Q: What does GAM give for a neutral Al interstitial in tetragonal Ga2Al in P4/mmm, #123 (54-atom cell, Ga-rich) (remark: doubtful: it includes the strain energy of another functional's geometry)?
A: The energy of formation is 0.84 eV.

Task: estimate the r2SCAN result for Au substituting for Ga in Ti2GaN in P63/mmc (1 in 8).
Answer: D(E) averaged from about 0.4 eV below to about 0.4 eV above E_F 0.416 states/eV per atom

Q: What does r2SCAN+SOC give for K on the Ba site in tetragonal BaMg2Si2 in I4/mmm, #139 (1 in 5)?
A: The substitution energy is 1.32 eV.

Task: estimate the HSE06 result for Cd4Zn4Se7Te in Pm.
Answer: calculated maximum bandgap in the neighbourhood of the Fermi energy 1.532 eV and calculated HOMO-LUMO energy gap ΔE_HL 1.532 eV

Task: estimate the HSE06 result for tetragonal Au4InSnSb2(1 0 0) in I4/mmm, #139 (14.1 Å film) (remark: doubtful: it includes the strain energy of another functional's geometry).
Answer: surface energy γ 0.39 J/m^2

Q: What does r2SCAN+rVV10 give for Pb on the Al site (site 3 of 3) in monoclinic NbRu6Al5 in C2/m, #12 (1 in 10)?
A: The D(E) averaged from about 0.4 eV below to about 0.4 eV above E_F is 0.576 states/eV per atom.

Task: estimate the HSE06 result for a neutral missing Cu atom in hexagonal Zr5CuSb3 in P6_3/mcm, #193 (36-atom cell).
Answer: D(E) averaged from about 0.4 eV below to about 0.4 eV above E_F 0.484 states/eV per atom

Q: What does PBEsol give for the (11-20) surface of RuAgCu2 in P3m1 (5.3 Å film)?
A: The mean nearest-neighbor separation is 2.470 Å, the vertical distance between the film's topmost and bottommost nuclei is 4.349 Å and the separation of the closest pair of atoms is 2.396 Å.

Task: estimate the PET-OMAD-S (machine-learned potential) result for triclinic Pd2Au4In5Sn3 in P1, #1.
Answer: Debye characteristic temperature from elastic data 140.2 K

Q: What does LDA give for a neutral missing Nb atom in orthorhombic Nb2CN in Cmc2_1, #36 (32-atom cell)?
A: The D(E) averaged from about 0.4 eV below to about 0.4 eV above E_F is 0.476 states/eV per atom.

Task: estimate the LDA result for a neutral Cl vacancy (site 4 of 6) in MoNCl3 in P-1 (40-atom cell, from the pure elements) (remark: doubtful: it includes the strain energy of another functional's geometry).
Answer: energy of formation 1.98 eV

Task: estimate the PET-OMat-S (machine-learned potential) result for Ni on the Li site in tetragonal Li2CuAsS4 in I-42m, #121 (1 in 8).
Answer: substitution energy 1.88 eV

Q: What does BLYP give for the (10-10) surface of La3Pd2CuAl3 in P-62m (18.8 Å film)?
A: The D(E) averaged from about 0.2 eV below to about 0.2 eV above E_F is 0.685 states/eV per atom.

Task: estimate the PBEsol result for hexagonal LaTaSi3(11-20) in P6_3/mmc, #194 (12.4 Å film).
Answer: surface energy γ 1.82 J/m^2

Q: What does PBEsol give for triclinic barium bismuthate (BaBiO3) in P-1, #2?
A: The lattice constant a is 6.114 Å, the b is 6.116 Å and the c-axis lattice parameter is 6.145 Å.

Q: What does LDA give for orthorhombic Y2Ge3(0 0 1) in Immm, #71 (4.2 Å film)?
A: The work function Φ is 2.79 eV.

Task: estimate the LDA result for Pb substituting for Sn in CrSnO2 in P63/mmc (1 in 8).
Answer: D(E) averaged from about 0.4 eV below to about 0.4 eV above E_F 0.257 states/eV per atom, spin polarisation near the Fermi level 55.09 %, net spin magnetic moment per cell 23.63 Bohr magnetons and maximum local spin moment 2.824 Bohr magnetons

Task: estimate the PET-OMat-S (machine-learned potential) result for P on the Se site (next to 4 Zn) in tetragonal ordered Cd0.25Zn0.75Se in P-4m2, #115 (1 in 16).
Answer: substitution energy 1.40 eV

Task: estimate the r2SCAN result for neutral H at an interstitial site in orthorhombic Nb6WIr in Amm2, #38 (32-atom cell).
Answer: D(E) averaged from about 0.4 eV below to about 0.4 eV above E_F 0.620 states/eV per atom

Task: estimate the r2SCAN result for rhombohedral Y8C3NSe4 in R-3m, #166.
Answer: D(E) averaged from about 0.4 eV below to about 0.4 eV above E_F 0.167 states/eV per atom

Q: What does PBEsol give for monoclinic ordered In0.5Al0.5Sb in Cm, #8?
A: The D(E) averaged from about 0.4 eV below to about 0.4 eV above E_F is 0.405 states/eV per atom.

Q: What does r2SCAN+rVV10 give for a nanosheet of monoclinic ordered MoSe0.5Te1.5 in C2/m, #12 (1 layer) (remark: doubtful)?
A: The ionization potential (IP) is 5.01 eV.

Q: What does HSE06 give for Si on the Zn site (6-fold site) in ordered inverse spinel zinc orthotitanate (1 in 8) (remark: doubtful: it includes the strain energy of another functional's geometry)?
A: The substitution energy is -1.32 eV.

Task: estimate the LDA result for S on the O site in cubic Ba2LiOsO6 in Fm-3m, #225 (16.7% S).
Answer: D(E) averaged from about 0.4 eV below to about 0.4 eV above E_F 0.522 states/eV per atom